| Crystal | Method | Remark | Migration barrier of the W vacancy (along [1-10]) [eV] | Migration barrier of the W vacancy (along [22-1]) [eV] | Migration barrier of the W self-interstitial (along [1-10]) [eV] | Migration barrier of the W self-interstitial (along [22-1]) [eV] |
|---|---|---|---|---|---|---|
| W self-diffusion along the Σ9 (114)[1-10] symmetric tilt grain boundary in bcc W | DFT-r2SCAN | this method missed its lab check | 1.88 | 1.88 | 0.61 | 1.32 |